| formula | symmetry | method | result |
|---|---|---|---|
| LaNiRhAs2 | P4/nmm, no. 129 | r2SCAN | mean Bader basin volume V_Bader of La 20.2 Å3; mean Bader basin volume V_Bader of Ni 13.0 Å3; mean Bader basin volume V_Bader of Rh 18.0 Å3; mean Bader basin volume V_Bader of As 18.5 Å3 |
| TaV14W | Cmmm, no. 65 | r2SCAN | magnetization M 0.00 μB/atom |
| HfZrCr4 | F222 | r2SCAN | minimum Cr–Cr interatomic distance 2.53 Å; shortest Hf–Cr bond length 2.96 Å; shortest Zr–Cr bond length 2.96 Å |
| AgIn2Sn | P-3m1, no. 164 | r2SCAN | lightness in the CIE L*a*b* color space 92; a* coordinate in CIELAB color space 0.00; b* 1; metric chroma C*ab 1 |